First-principles data

Calculations on MoO₂Br₂ on Mo(110) with 7.1 preadsorbed CH₃ per nm² (lateral cell area: 1.12 nm²) with RPBE//rev-vdW-DF2 (remark: the same calculation in rev-vdW-DF2 missed its lab check on clean surfaces; it may split as it lands) yield a change in adsorption energy from the clean surface (positive if weaker) of 2.82 eV.
Calculations on atomic Ti adsorbed on Si-terminated C54-TiSi2(111) precovered with 2.2 Ti(Cp) per nm² (lateral cell area: 1.82 nm²) with r2SCAN+rVV10//rev-vdW-DF2 (remark: the same calculation in rev-vdW-DF2 missed its lab check on clean surfaces; the program warned about an electronic state; the clean surface's cell may differ in width) yield a change in adsorption energy from the clean surface (positive if weaker) of 0.25 eV.
Calculations on atomic H adsorbed on Rh(111) precovered with 2.5 (Cp) per nm² (1.57 nm² cell) with r2SCAN+rVV10//rev-vdW-DF2 (remark: the same calculation in rev-vdW-DF2 missed its lab check on clean surfaces; the slab's lower magnetic state isn't used; the clean surface's cell may differ in width) yield a change in adsorption energy from the clean surface (positive if weaker) of 0.07 eV.
Calculations on atomic H adsorbed on Ru(0001) precovered with 7.5 CO per nm² (1.59 nm² cell) with optB88-vdW//rev-vdW-DF2 (remark: the same calculation in rev-vdW-DF2 missed its lab check on clean surfaces; the clean surface's cell may differ in width) yield a change in adsorption energy from the clean surface (positive if weaker) of 0.11 eV.
Calculations on SiH2Cl adsorbed on Si-terminated CoSi2(111) precovered with 4.0 (Cp) per nm² (lateral cell area: 1.49 nm²) with optB88-vdW//rev-vdW-DF2 (remark: the same calculation in rev-vdW-DF2 missed its lab check on clean surfaces; the surface itself rearranges; the clean surface's cell may differ in width) yield a change in adsorption energy from the clean surface (positive if weaker) of 0.33 eV.
With optB88-vdW//rev-vdW-DF2, we obtain for atomic H adsorbed on Ir(111) precovered with 23.6 B per nm² (1.61 nm² cell) (remark: the same calculation in rev-vdW-DF2 missed its lab check on clean surfaces; the search may have missed a lower arrangement of the layer; the clean surface's cell may differ in width) a change in adsorption energy from the clean surface (positive if weaker) of -0.22 eV.
Calculations on Al(CH3)2Cl adsorbed on Al/Ni-terminated NiAl(110) precovered with 8.5 CO per nm² (0.94 nm² cell) with r2SCAN+rVV10//rev-vdW-DF2 (remark: the same calculation in rev-vdW-DF2 missed its lab check on clean surfaces; it binds differently on the clean surface) yield a change in adsorption energy from the clean surface (positive if weaker) of 0.61 eV.
Calculations on Al(C₂H₅)₃ on Al-terminated theta-phase CuAl₂(001) with a preadsorbed chlorine density of 8.2 × 10¹⁴ atoms/cm² (lateral cell area: 1.46 nm²) with optB88-vdW//rev-vdW-DF2 (remark: the same calculation in rev-vdW-DF2 missed its lab check on clean surfaces; the surface itself rearranges; it binds differently on the clean surface) yield a change in adsorption energy from the clean surface (positive if weaker) of 0.44 eV.
Calculations on MoF₆ on Si-terminated tetragonal MoSi₂(112) in the presence of preadsorbed molybdenum (19.4 × 10¹⁴ atoms/cm²) (lateral cell area: 1.24 nm²) with r2SCAN+rVV10//rev-vdW-DF2 (remark: the same calculation in rev-vdW-DF2 missed its lab check on clean surfaces; the surface itself rearranges; the layer rearranges into a lower form than its reference; an adsorbed state may be short-lived; a ligand has nearly left the adsorbed molecule; it binds differently on the clean surface) yield a change in adsorption energy from the clean surface (positive if weaker) of -3.00 eV.
With RPBE//rev-vdW-DF2, we obtain for SiH₄ on Co/Si-terminated CoSi(100) in the presence of preadsorbed chlorine (8.5 × 10¹⁴ atoms/cm²) (lateral cell area: 1.17 nm²) (remark: the same calculation in rev-vdW-DF2 missed its lab check on clean surfaces; the surface itself rearranges; it may split as it lands; it binds differently on the clean surface) a change in adsorption energy from the clean surface (positive if weaker) of 0.62 eV.
Calculations on SiH₄(ads) on NiSi(111) (Ni/Si-terminated, precovered with Cp at 1.9 × 10¹⁴ cm⁻²) (lateral cell area: 1.54 nm²) with optB88-vdW//rev-vdW-DF2 (remark: the same calculation in rev-vdW-DF2 missed its lab check on clean surfaces; the clean surface's cell may differ in width) yield a change in adsorption energy from the clean surface (positive if weaker) of -0.08 eV.